Calculated properties

a single Mn adatom on Al(110)
functional: r²SCAN+rVV10
shortest interatomic distance to Al at the top of the lowest hopping barrier: 2.50 Å
adatom z coordinate at the saddle point of the easiest hop, with the clean surface's topmost atom at z = 0: 1.13 Å
net Bader charge at the saddle point of the lowest-energy hopping path: -0.33 e
magnitude of the Hirshfeld atomic spin population N↑ − N↓ of the adatom at the easiest hop's saddle point: 4.30 μ_B